LAK on r2SCAN geometries gives an O atom (bonded to 1 In, 1 Ga and 1 Zn; 3.31 Å from the defect) at an O vacancy (charge 0; the missing O was bonded to 1 In and 3 Zn; nearest metals Zn at 1.6 Å, In at 1.6 Å, Zn at 2.3 Å, Zn at 3.0 Å and Zn at 3.1 Å) in amorphous InGaZnO4 of low density (4.75 g/cm³) (remark: such values missed their lab check; a learned potential made the glass; includes a lasting rearrangement of the glass) a nuclear quadrupole coupling constant C_Q of ¹⁷O of 4.11 MHz.
HSE06-D3(BJ)//r2SCAN+rVV10 predicts that the reaction AlH3(NMe3) → AlH3* + NMe3 (AlH3(NMe3) = trihydrido(trimethylamine)aluminium) on methylated amorphous SiO2 with 2.8 Si-CH3/nm² and 1.4 OH/nm² (model of SiOCH) (1.45 nm² of surface per supercell) (remark: not checked against measurements; one patch of a glass that a learned potential made; the slab may have a lower form) has an adsorbed-product state energy with respect to the isolated reactants of -0.16 eV, an energy of the separated products relative to the separated reactants of 0.37 eV and a desorption energy of the gaseous by-product of 0.53 eV.